rhombohedral As1 Ca1 Cl1 Zn1 (space group R$\bar{3}$m, rhombohedral) | LDA+U | cell volume per atom: 21.6 A^3/atom
rhombohedral Cd2 O6 Sb1 Y1 (space group R3, rhombohedral), cell parameters taken from Cd$_2$YBiO$_6$ | HSE | calculated minimum vertical band gap: 3.172 eV
rhombohedral Ni1 Pt1 (space group R$\bar{3}$m, rhombohedral), biaxially strained by +1% in the (11$\bar{2}$0) plane, cell otherwise fixed | LDA | magnetic moment per atom: 0.46 μ_B/atom [measured: unstrained Ni1 Pt1 (disordered, Fm-3m): saturation moment per atom = 0.25 μB (disordered, vibrating sample magnetometer)]
tetragonal Ga2 Ge1 Zr1 (space group I4/mmm, tetragonal) | r²SCAN | room-temperature resistivity: 32.4 uOhm cm
cubic Na2 P1 Rb1 (space group Fm$\bar{3}$m, cubic) | r2SCAN+D3(BJ) | calculated band gap E$_g$: 1.68 eV
monoclinic Al2 As2 Ga1 In1 Sb2 (space group Pm, monoclinic), ε$_{biax}$ = +0.75% in the (010) plane | r²SCAN | a-axis length: 7.033 Å | b lattice parameter: 4.239 Å | c-axis lattice parameter: 7.401 Å | mass per unit volume: 4.755 g/cm³ | avg. NN distance r$_{NN}$: 2.546 Å | shortest As–X distance (X in the first shell): 2.447 Å
orthorhombic Mg1 Pt5 (space group Cmmm, orthorhombic), uniaxially strained by +1.5% along [100], zero transverse strain | GGA-PBEsol (remark: without LO-TO splitting) | highest phonon wavenumber at q = 0 (without LO–TO splitting): 290 cm^-1
NbRuGe (space group P-6m2) | rev-vdW-DF2 | electronic density of states near the Fermi level (within about 0.2 eV): 0.522 states/eV per atom | avg. Fermi velocity v$_F$: 5.505 10⁵ m/s | Hill shear modulus: 82.69 GPa | polycrystalline Young's modulus (Hill): 219.1 GPa | stiffness matrix element C11: 368.9 GPa | stiffness matrix element C12: 208.5 GPa
orthorhombic Al2 In2 N1 Sb3 (space group Amm2, orthorhombic) | GGA-PBEsol | ΔH$_f$: -0.03 eV/atom
GeSi5C2 (space group R3m) | r2SCAN+SOC | cell volume per atom: 15.1 A^3/atom
rhombohedral Ge4 Sn1 (space group R3m, rhombohedral) | GGA-PBEsol | ΔH$_f$: 0.04 eV/atom
trigonal As1 Ga1 S1 Si1 (space group P3m1, trigonal) | HSE06+D3(BJ) | ΔH$_f$: -0.43 eV/atom
hexagonal Ga3 Pt2 Sr1 (space group P6/mmm, hexagonal) | r²SCAN | compression modulus: 106 GPa
FeB-type TiSi (space group Pnma), +1.6% biaxial strain in the (100) plane | HSE (remark: without LO-TO splitting) | highest phonon wavenumber at q = 0 (without LO–TO splitting): 455 cm^-1
In4S4TeSe (space group Imm2) | GGA-PBEsol | total (electronic + ionic) dielectric constant: 8.6
cubic As1 Mo6 Si1 (space group Pm$\bar{3}$, cubic) | PET-MAD-S 1.6 (machine-learned potential) | ΔH$_f$: -0.20 eV/atom